Simulation summary

Within r2SCAN on HSE06 geometries, the hydrogen–vacancy complex ($\mathrm{H_{i}}$–$\mathrm{V_{N}}$) in gallium nitride (GaN) (charge +1, spin 1/2, about Cs symmetry, nucleus: Ga with 1 H at 1.79 Å and 3 N at 1.90 to 1.93 Å, 3.43 Å from the atom with the most spin) (remark: this charge is never the stable one; the isotropic part lacks core polarization; in a test radical the isotropic part was over 25% off the all-electron value) is found to have an isotropic ⁶⁹Ga hyperfine coupling a of 64.2 MHz and an axial ⁶⁹Ga hyperfine coupling b (A∥ = a + 2b) of 6.50 MHz.
Within r2SCAN on HSE06 geometries, Fe on Ga's site in beta-Ga2O3 (space group C2/m) (charge 0, spin 5/2, on the Ga site with 6 O at a mean 2.00 Å, about Cs symmetry, nucleus: Ga with 6 O at 1.94 to 2.07 Å, 3.05 Å from the atom with the most spin, mean of 2 alike) (remark: the isotropic part lacks core polarization; in a test radical the isotropic part was over 25% off the all-electron value) is found to have an isotropic ⁶⁹Ga hyperfine coupling a of 4.67 MHz and an axial ⁶⁹Ga hyperfine coupling b (A∥ = a + 2b) of 0.71 MHz.